First-principles data

| crystal | system | method | remark | result |
|---|---|---|---|---|
| a free-standing (101) film of 8 cation layers cut from polar orthorhombic (Pca21) HfO2 | polar axis c, with 1 × (O added as a peroxide) on each face per 36 Å² cell | one-shot HSE06 on r2SCAN+rVV10 orbitals and geometries | not checked against measurements; includes the effect of the field from its faces' net charge; it may have no barrier to the lower form; only metastable | slab energy in excess of the bulk crystal and free O₂ at 0 K, divided by the total area of both surfaces 1.968 J m⁻²; energy with respect to the bulk monoclinic (P21/c) phase and isolated O₂ at 0 K 630.7 meV per cation; reaction energy per O added to the bare film as a peroxide from O₂ (negative if favourable) 0.084 eV |
| unsupported 8-cation-layer (011) slab cleaved from ferroelectric o-ZrO₂ (Pca21) | polar axis c, with 3 NH3 taken up on each face per 38 Å² cell | r2SCAN+rVV10 | not checked against measurements; includes the effect of the field from its faces' net charge; it may have no barrier to the lower form; only metastable | slab energy in excess of the bulk crystal and free NH₃ at 0 K, divided by the total area of both surfaces 0.545 J m⁻²; energy with respect to the bulk monoclinic (P21/c) phase and isolated NH₃ at 0 K 195.6 meV per cation; E_rel with respect to the lowest minimum located for this film 23 meV per cation |
| unsupported 6-cation-layer (100) slab cleaved from ferroelectric o-Hf₀.₅Zr₀.₅O₂ (Pca21) | polar axis c, Hf and Zr in alternate planes, in-plane lattice relaxed, with areas as cut, bare, faces named by its polarization as cut | r2SCAN+rVV10 | not checked against measurements; the film left that phase as it relaxed, and what it became depends on the search | surface excess energy per unit area relative to the parent crystal, averaged over both sides 1.445 J m⁻²; energy measured from that of the bulk P21/c monoclinic structure 422.0 meV per cation; vacuum-level shift on going from the negatively to the positively polarised face -0.01 eV |